Within AM05, Au2GeSSe2 in Imm2 (remark: doubtful: it includes the strain energy of another functional's geometry) is found to have a formation energy of -0.01 eV atom⁻¹.
Y<sub>2</sub>SrF<sub>8</sub> in C2/m was studied in r2SCAN meta-GGA, where its hole eff. mass (directional harmonic avg.) equals 4.006 m_e.
Within HSE06 hybrid DFT, Fe<sub>4</sub>AsP<sub>3</sub>Te<sub>4</sub> in P1 is found to have a formation energy of -0.06 eV atom⁻¹.
Within Stillinger-Weber (force field), Zn<sub>4</sub>S<sub>3</sub>Se in P-4m2 is found to have an atomic volume of 20.6 A^3/atom.
ScCa<sub>2</sub>Se<sub>3</sub> in Immm (on the lattice of Ca2LaSe3) was studied in rVV10, where its electronic DOS in a window of about ±0.2 eV centered on the Fermi energy equals 0.585 states/eV per atom.
Within r2SCAN meta-GGA, Cs<sub>2</sub>H<sub>2</sub>SSe in Pm is found to have a hole eff. mass (directional harmonic avg.) of 1.121 m_e.
BaAu₂GeTe₄ in I222 was studied in PET-MAD-S 1.6 (machine-learned potential) (remark: doubtful: it relaxed to a cell whose proportions differ from the given one's by over 8%), where its lowest zone-centre optic mode frequency (negative when imaginary) equals 11.57 1/cm.
Within DFT (PBEsol), Mg<sub>2</sub>Si<sub>2</sub>P<sub>3</sub>Sb in C2 is found to have an atomic volume of 22.6 A^3/atom.
Tl<sub>2</sub>Fr<sub>2</sub>I<sub>3</sub>Br in Pm (+2% uniaxial strain along [001], other dimensions held) was studied in DFT (PBEsol), where its strain energy E<sub>s</sub> equals 1.254 meV atom⁻¹ and its uniaxial normal stress (compression negative) equals 0.418 GPa.
Within DFT (PBEsol), Bi<sub>4</sub>Ga<sub>4</sub>CdSe in R3m (remark: without LO-TO splitting) is found to have a top zone-centre optical mode of 221 1/cm.
Within r2SCAN meta-GGA, Al<sub>2</sub>In<sub>2</sub>CaBaTe<sub>8</sub> in P422 is found to have a formation energy of -0.96 eV atom⁻¹.
Within DFT (PBEsol), Sc5YN6 in P2/m is found to have a Hill-averaged shear modulus G<sub>H</sub> of 154.9 GPa, a polycrystalline Young's modulus (Hill) of 370.3 GPa, a Hill-averaged Poisson ratio of 0.195, a longitudinal wave velocity of the polycrystalline aggregate of 9.318 km/s, a polycrystalline shear wave velocity of 5.733 km/s and a θ<sub>D</sub> from the mean sound velocity of 830.1 K.
Within HSE06 hybrid DFT, ScPtCoIn in F-43m is found to have a stiffness matrix element C44 of 88.50 GPa, a maximum spin magnetic moment on a single atom of 1.818 μ_B, a Hill-averaged Poisson ratio of 0.291, a longitudinal wave velocity of the polycrystalline aggregate of 4.557 km/s, a polycrystalline shear wave velocity of 2.476 km/s and a θ<sub>D</sub> from the mean sound velocity of 320.6 K.
Al<sub>4</sub>PNSb<sub>2</sub> in P-4m2 was studied in r2SCAN meta-GGA, where its lowest zone-centre optic mode frequency (negative when imaginary) equals 60.72 1/cm.
Within r²SCAN+rVV10, AlGaCuNi in F-43m is found to have an electronic DOS in a window of about ±0.2 eV centered on the Fermi energy of 0.219 states/eV per atom and an average band velocity magnitude at E<sub>F</sub> of 10.89 10⁵ m/s.
Within HISS, Zn<sub>2</sub>CdSe<sub>3</sub> in P3m1 (at 3 GPa) is found to have a computed VBM–CBM gap of 2.41 eV.
CaSrTe<sub>2</sub> in P4/mmm was studied in BLYP, where its formation energy equals -1.89 eV atom⁻¹.
Ca<sub>2</sub>KRbP<sub>2</sub> in P4mm was studied in WC, where its conduction-band effective mass equals 0.28 m_e.
Within DFT (PBEsol), RbLiCdO2 in P3m1 (remark: without LO-TO splitting) is found to have a top zone-centre optical mode of 496 1/cm.
Zr2TiHfO8 in C222 was studied in r2SCAN meta-GGA (remark: without LO-TO splitting), where its top zone-centre optical mode equals 820 1/cm.
Al<sub>3</sub>InMg<sub>2</sub>Y<sub>3</sub>La<sub>3</sub> in Imm2 was studied in r2SCAN meta-GGA, where its atomic volume equals 27.2 A^3/atom.
Sn<sub>3</sub>Pb<sub>7</sub> in C2/m was studied in r2SCAN meta-GGA (remark: without LO-TO splitting), where its top zone-centre optical mode equals 74 1/cm.
Hf2V3Pt in R-3m was studied in RPA@r²SCAN, where its formation energy equals -0.46 eV atom⁻¹.
Within PBEsol+DMFT, CuTi<sub>2</sub>Zr<sub>3</sub> in P4/mmm is found to have a largest long-lived d-shell local moment in the paramagnetic state of 0.177 μ_B, a max. instantaneous d moment of 1.655 μ_B and a quasiparticle mass renormalization of 1.091.
Within AM05, NiAs-type magnesium telluride (+1.5% biaxial strain in the (0001) plane, other dimensions held) is found to have a lowest zone-centre optic mode frequency (negative when imaginary) of 89.92 1/cm, an average electronic part of the relative permittivity of 9.071, a directionally averaged long-wavelength refractive index of 3.012 and a birefringence (n<sub>e</sub> − n<sub>o</sub>) of 0.017.
Within DFT (PBEsol), AlAu<sub>2</sub>Pd<sub>2</sub> in I4/mmm is found to have an electronic DOS in a window of about ±0.2 eV centered on the Fermi energy of 0.294 states/eV per atom, a Hill-averaged shear modulus G<sub>H</sub> of 36.78 GPa, a polycrystalline Young's modulus (Hill) of 103.2 GPa, a stiffness matrix element C11 of 208.7 GPa, a stiffness matrix element C12 of 154.3 GPa and a stiffness matrix element C13 of 168.8 GPa.
Ag<sub>2</sub>MgSrSi<sub>2</sub> in P-3m1 was studied in DFT (PBEsol) (remark: without LO-TO splitting), where its top zone-centre optical mode equals 268 1/cm.
Within HSEsol, InPd<sub>3</sub>Sr<sub>2</sub> in R-3m is found to have an atomic volume of 21.3 A^3/atom.
Sn<sub>2</sub>Cs<sub>2</sub>PSb in P3m1 was studied in r2SCAN meta-GGA, where its hole eff. mass (directional harmonic avg.) equals 0.414 m_e.
CuCdLa<sub>2</sub> in Amm2 was studied in DFT-LDA, where its electronic DOS in a window of about ±0.2 eV centered on the Fermi energy equals 1.054 states/eV per atom and its average band velocity magnitude at E<sub>F</sub> equals 2.636 10⁵ m/s.
Within r²SCAN+rVV10, RuLaBa<sub>2</sub>O<sub>6</sub> in P-1 (+0.5% biaxial strain in the (100) plane) (remark: not the ground state) is found to have a computed VBM–CBM gap of 0.97 eV.
Cu<sub>5</sub>Ag in Cmmm was studied in EAM (force field), where its lowest zone-centre optic mode frequency (negative when imaginary) equals 104.5 1/cm.